Calculated properties

DFT-PBEsol predicts that Li2MnBr5 (space group Cm) has a maximum local spin moment of 3.605 μ_B.
SOGGA11 gives a copper-on-nickel substitution (site 2 of 2) in nickel orthovanadate (space group Cmce, No. 64) (substitution level 1/6) (remark: doubtful: the moment doesn't fit the electron count, so bands are partly filled on this k-mesh) a total spin magnetic moment of the cell of 9.755 μ_B and a maximum local spin moment of 1.511 μ_B.
DFT-PBEsol gives the (010) surface of YPt2In (space group P21/m) (10.9 Å film) a work function φ of 4.3 eV.
DFT-HSE06 predicts that a gold-on-nickel substitution in Heusler GeLiNi2 (space group Fm-3m, No. 225) (substitution level 1/16) has a DOS near E_F (about ±0.4 eV) of 0.427 states/eV per atom.
DFT-r2SCAN gives a tin-on-antimony substitution in a sheet of AgGa2S5Sb (substitution level 1/4) a calculated HOMO-LUMO energy gap ΔE_HL of 0.000 eV.
DFT-PBEsol gives the (010) surface plane of roterbärite (BiCuPdSe3) (thickness t = 7.9 Å) a valence band maximum below the vacuum level of 5.2 eV.
HSE03 gives pyrochlore lutetium stannate a calculated largest gap near E_F of 4.180 eV and a calculated HOMO-LUMO energy gap ΔE_HL of 4.180 eV.
DFT-PBEsol predicts that Br2H2O2PbSr (space group Cm, No. 8) has a volume per atom of 19 A^3/atom.
PET-OMat-S (machine-learned potential) predicts that a neutral native tin interstitial in Ca2InIr2Sn3 (space group Cm, No. 8) (32-site supercell, all Δμ = 0 relative to the elemental phases) has a ΔE_f of 2.3 eV.
WC predicts that a slab cut parallel to the (100) plane of CaIrSn (around 11 Å in thickness, indices relative to the ordered structure's axes) has a work function φ of 3.4 eV.
DFT-r2SCAN predicts that a neutral vacant silver site in AgHS (space group C2/m, No. 12) (24 atoms/cell) has an average displacement of first-nearest-neighbor atoms away from the defect site of -0.067 Å and a maximum host-atom displacement of 1.400 Å.
r²SCAN+D3(BJ) predicts that a sheet of TiCl2 (space group C2/m) (2 layers) has a cleavage energy of 0.3 J/m2.
DFT-HSE06 predicts that a lead-on-tin substitution in CaCuSn (space group Pnma, No. 62) (substitution level 1/8) has a DOS near E_F (about ±0.4 eV) of 0.345 states/eV per atom.
HISS gives neutral yttrium on the indium site (next to 6 Pd) in InPdPtY (space group P-3m1, No. 164) (32 atoms/cell) a DOS near E_F (about ±0.4 eV) of 0.425 states/eV per atom.
DFT-HSE06 predicts that Co4Ni5(100) (space group I4/mmm, No. 139) (thickness t = 14.7 Å) has a calculated VBM–CBM gap of 0.0 eV.
DFT (LDA) gives neutral bismuth on the selenium site (site 2 of 2) in BiHO6Se2 (space group Cmc21, No. 36) (60 atoms/cell) a total spin magnetic moment of the cell of 0.997 μ_B and a maximum local spin moment of 0.113 μ_B.